Compound & Space group & Case & Method & Surface formation energy [J/m2] \\
\hline
ordered In0.75Ga0.25Te(11-20) & R-3m & 6.4 Å film & r2SCAN & 0.32 \\